Calculated properties

- a free-standing (-111) film of 5 cation layers cut from monoclinic (P21/c) HfO2, with 6 H2O taken up on each face per 44 Å² cell: one-shot HSE06 on r²SCAN+rVV10 orbitals and geometries (remark: not checked against measurements) E$_{form}$ from bulk monoclinic P21/c and free molecular H$_{2}$O at 0 K -187.0 meV per cation
- an isolated pair of neutral Cu and Hf atoms, lowest electronic state found, relative to the separate atoms: scalar-relativistic MP2 (remark: not checked against measurements; lacks spin-orbit coupling, which matters here; less sure, as one determinant describes the pair poorly) pair potential V(r) at r = 1 Å 139.7 eV, pair potential V(r) at r = 1.1 Å 84.75 eV, pair potential V(r) at r = 1.2 Å 51.26 eV, pair potential V(r) at r = 2 Å -0.080 eV